β-Si3N4(0001) (clean surface), etch step CF3I(g) → CF2 (on 1 N) + F (on 1 Si) + I (on 1 Si) (CF3I breaking its C-I bond), supercell cross-section 1.50 nm²; HSE06-D3(BJ)//r²SCAN+rVV10 (remark: not checked against measurements; the surface is metastable, as it has a lower form); activation barrier relative to the adsorbed reactants: 1.74 eV; TS energy relative to isolated reactants: 0.42 eV; backward activation energy E_a,b: 5.58 eV
H-covered Si(001)-2×1 with unrebonded SB steps, reaction Si2H6(g) + H* → Si2H5* + H2(g) (exchange with a surface group; the molecule's Si atom gives one of its own H atoms to the leaving group, and takes the surface's) at a surface Si atom at a step's edge, periodic surface cell, 4.73 nm²; HSE06-D3(BJ)//r²SCAN+rVV10 (remark: not checked against measurements); activation barrier relative to the adsorbed state: 2.13 eV; E_TS relative to separated reactants: 1.68 eV; backward barrier from the adsorbed products: 2.06 eV; overall energy barrier including desorption (largest rise from any state to a later one): 2.13 eV
α-cristobalite SiO2(101) with 4.9 single silanols per nm², reaction O-AlMe2* + O3 → O-AlMe(CH2-OOOH)* (oxidant's insertion; following O-H* + AlMe3 → O-AlMe2* + CH4; the grafted Al is bonded to one O and one OH of the surface), 1.63 nm² cell; r²SCAN+rVV10 (remark: not checked against measurements; a lower path may exist; one determinant describes ozone poorly); activation barrier relative to the adsorbed state: 0.50 eV; E_TS relative to separated reactants: 0.04 eV; ΔE‡_rev: 1.96 eV
clean (100)-oriented TiN surface, reaction Ru(EtCp)2 → Ru(EtCp)* + EtCp* (Ru(EtCp)2 = bis(ethylcyclopentadienyl)ruthenium), simulation cell cross-section 1.16 nm²; rev-vdW-DF2//r²SCAN+rVV10 (remark: r2SCAN+rVV10 missed its lab check on barriers; a structure isn't fully relaxed; its electronic state is in doubt); activation energy from the adsorbed state: 2.15 eV
pseudomorphic Si0.75Ge0.25(001)-2×1 on the Si lattice (−1.0% strain), with co-adsorbed H on sites surrounding the reaction site, reaction SiHCl3(g) → SiHCl2* + Cl* (dissociative adsorption) at the two atoms of one dimer (bare Si and bare Si), periodic surface cell, 2.36 nm²; ωB97M-V//r²SCAN+rVV10 (remark: r2SCAN+rVV10 missed its lab check on barriers; one random arrangement of the alloy); activation barrier relative to the adsorbed state: 0.21 eV; E_TS relative to separated reactants: -0.25 eV; ΔE‡_rev: 2.30 eV; energetic span of the reaction path (largest rise from any state to a later one): 0.21 eV
AlN (10-10) facet with one Al–NH2 bond per top Al and one N–H bond per top N, reaction N-AlMe2* + N → N-AlMe(CH2)* + NH (hydrogen abstraction by a radical; following N-H* + AlMe3 → N-AlMe2* + CH4; the grafted Al is bonded to one N and one NH2 of the surface), slab area 0.93 nm² per cell; rev-vdW-DF2//r²SCAN+rVV10 (remark: not checked against measurements); energy barrier relative to the adsorbed reactants: 0.61 eV; TS energy relative to isolated reactants: 0.49 eV; backward activation energy from the adsorbed product complex: 0.02 eV; overall energy barrier including desorption (largest rise from any state to a subsequent one): 0.75 eV
Ge(100)(2×1)-Cl, one Cl atop each dimer atom, etch step (*Ge)2(*GeCl)GeCl + HCl(g) → (*Ge)(*GeCl)GeCl2 + *GeH (HCl breaking the Ge-Ge back bond), 1.28 nm^2 surface supercell; RPBE//r²SCAN+rVV10 (remark: r2SCAN+rVV10 missed its lab check on barriers); activation barrier relative to the adsorbed state: 2.09 eV; transition state energy with respect to the separated reactants: 2.15 eV; activation barrier in the reverse direction: 1.09 eV; effective barrier, defined as the largest rise from any state to a later state: 2.15 eV
clean tungsten (110) surface, reaction [C7H18NSi]* + Hf(NMe2)4 → NMe2* + [C7H18NSi]Hf(NMe2)3* (Hf(NMe2)4 = tetrakis(dimethylamido)hafnium) at a full inhibitor layer of (diethylamino)trimethylsilane (bound by SiMe3(NEt2) → SiC7H18N* + ½ H2; 2.0 per nm²), simulation cell cross-section 1.48 nm²; rev-vdW-DF2//r²SCAN+rVV10 (remark: not checked against measurements; an unconfirmed saddle; its electronic state is in doubt); activation energy from the adsorbed state: 2.52 eV